Computed values

According to PBEsol, orthorhombic Mn3FeCo4B4 in No. 38 has an average volume per atom of 8.5 Å³ per atom.
At the PBE level, tetragonal zirconium trialuminide shows a mean density of states in a window of roughly ±0.2 eV centred on E_F of 0.274 states/eV per atom.
At the PBE+U level, substitutional antimony on the sulfur site (Sb_{S}) (site 3 of 3) in trigonal ordered Zr0.5Ti0.5S1.5Se0.5 in No. 156 (1 out of 12) (remark: doubtful) shows a total spin moment per cell of 0.004 μB and a largest single-site spin moment (m_max) of 0.001 μB.
According to PBE, a neutral titanium self-interstitial (Ti_{i}) in rhombohedral TiCoGe2Si2 in No. 160 (pure-element reservoirs, 24-atom supercell) has an energy of formation of 0.40 eV.
At the MACE-MPA-0 (machine-learned potential) level, Fe2PtNi3 in P4/mmm shows an average volume per atom of 12.2 Å³ per atom.
According to HSE06@PBE, the (010) surface of NaLiSb2Se4 in Cm (5.7 Å film) has a computed direct gap E_g,dir of 1.074 eV.
At the LDA level, Sn substituting for In (next to 1 S and 3 Te) in In2Te2S in Cm (1 in 12) shows a mean density of states in a window of roughly ±0.4 eV centred on E_F of 0.221 states/eV per atom.
At the HSE06 level, a two-dimensional structure of ordered GaSe0.5S0.5 (remark: doubtful) shows a conduction band minimum below the vacuum level of 3.51 eV.